bare (0001)-oriented ruthenium surface, surface Ru atom (bonded to 9 Ru, and to O and Al of the adsorbate; level with the adsorbate-free surface's top heavy atom) beside intact adsorbed AlMe2(OiPr), coverage = 0.99/nm2 by r²SCAN on r²SCAN+rVV10 geometries (remark: at best metastable, as a reacted form is lower) => ground-state Bader charge of Ru 0.03 e, Bader charge of Ru with the core hole (hole charge included) -0.24 e
pristine RuAl(110), surface Ru atom (bonded to 6 Al and 4 Ru, and to C and Si of the adsorbate; 0.3 Å above the adsorbate-free surface's top heavy atom) beside reacted SiMe3(NHSiMe3) (split into C5H16NSi2 (on Ru) and CH3 (on Ru)), coverage = 1.00/nm2 by r²SCAN on r²SCAN+rVV10 geometries (remark: other products may be lower) => ground-state Bader charge of Ru -1.46 e, Bader charge of Ru with the core hole (hole charge included) -1.40 e
fluorinated m-HfO2(-111) at a coverage of 18.3 F atoms nm⁻², Ru atom (bonded to 4 O) of intact adsorbed RuO4, coverage = 0.76/nm2 by r²SCAN on r²SCAN+rVV10 geometries (remark: the surface is metastable, as it has a lower form; a bond of the surface opens; less sure, as electrons probably drifted into a level that the hole pulls down) => Bader charge of Ru with the core hole (hole charge included) 1.75 e, gain in QTAIM electron population of the adsorbate due to the core hole (exaggerates the charge transfer) 0.40